Simulation summary

C40 TaSi2(0001) / TiN(111) / C40 TaSi2(0001) junction, with 7 atomic planes of N-terminated rock-salt TiN, layers given from bottom to top, coincidence supercell of 3:7:3 surface cells, strain ≤ 3%, close-packed directions rotated by 17° then 17° from one crystal to the next; RPBE (remark: the same calculation in r2SCAN missed its lab check; an idealized interface); adhesion work of the lower TaSi2–TiN interface: 2.14 J/m²
reaction Ni(CH2CHCH2)(Cp)* + H* → Ni(CH2CHCH2)* + CpH* on Ni/Si-terminated NiSi(111) precovered with 2.6 H per nm², slab cell with a surface area of 1.16 nm²; harmonic transition-state theory on rev-vdW-DF2 (remark: this method missed its lab check on clean surfaces' barriers; the layer rearranges into a higher form than its reference, and a lower one may exist; DFT didn't follow the whole path; may be too fast, as any rise to the separated fragments isn't counted); log10 of the forward reaction rate per site in s⁻¹ at unit coverages and 200 °C: 4.0; log10 of the forward reaction rate per site in s⁻¹ at unit coverages and 300 °C: 5.6; log10 of the forward reaction rate per site in s⁻¹ at unit coverages and 400 °C: 6.7
ordered Mg0.75Cd0.25Te (space group P-43m), interstitial O atom (O_i), chemically ordered alloy; DFT-HSE06 (remark: a lower state may be missing; spin-orbit coupling matters here, and is left out; the host's gap may be too narrow; this method missed its lab check); charge-state transition level (+/0) referenced to the VBM: 0.17 eV; charge-state transition level (+/0) under the CBM: 2.59 eV; charge-state transition level (0/2−) referenced to the VBM: 1.40 eV; charge-state transition level (0/2−) under the CBM: 1.36 eV
α-In2Se3-type monolayer of Al2Se3 at the transition state of uniform reversal with its dipole opposite to the polar form's, lower metal fourfold and upper metal sixfold coordinated, perpendicular applied field D/ε0, positive when pointing up, clamped-ion; DFT (LDA) (remark: not checked against measurements); total energy referenced to the polar configuration, both at 2 V/nm: 27.35 meV per 5-atom cell
amorphous-phase HfOF2, reaction Hf(C2H5)2* + F* + C2H6(g) → Hf(C2H5)3* + HF(g) at a top Hf atom (originally bonded to 6 F), 1.39 nm² slab cell; HSE06-D3(BJ)//r2SCAN+rVV10 (remark: not checked against measurements; one site of one small amorphous model); reaction energy of ligand uptake: 2.67 eV
the third transition state in the aqueous cleavage of the Si-C bond of SiF3-C6H5 (a cluster model of a low-k film, as made or after a plasma) by OH⁻, 3 further explicit waters, etchant at 1 mol/L, associative path; at this point: Si-C breaks and H transfer; B3LYP-D4/C-PCM; Si-C bond distance (bond to the leaving group): 2.219 Å; imaginary frequency (absolute value): 1354 cm^-1
amorphous GaZnO_x (Ga/Zn = 5/1), O atom (neighbours Ga at 1.87 Å (which has 5 O), Ga at 1.89 Å (6 O), Ga at 1.99 Å (4 O); 3.58 Å from the defect) at interstitial H (charge -1; as H on metal; nearest metals Ga at 1.6 Å, Zn at 2.0 Å, Ga at 3.1 Å, Zn at 3.1 Å and Zn at 3.2 Å); LAK on r2SCAN geometries (remark: such values missed their lab check; a learned potential made the glass; usually not the lowest form at this charge; includes a lasting rearrangement of the glass); C_Q(¹⁷O): 3.85 MHz; asymmetry parameter of the nuclear quadrupole interaction: 0.57
Si dangling bond back-bonded to three Si atoms near the HfSiO4/Si(001) interface, 0.6 Å into the Si from interface 1, the upper (001) face of Si against HfSiO4, total charge +1, reaction: Si-H + H on an anion → bare Si + H2; HISS + transition-state theory with a kT/h prefactor (remark: one path at one site in one model; the H2 is bound to the site; the reactants have a lower arrangement; the same calculation in HSE06 missed its lab check); log10 kf (kf in s⁻¹, ZPE-corrected) at 125 °C: 4.9; log10 kf (kf in s⁻¹, ZPE-corrected) at 400 °C: 8.4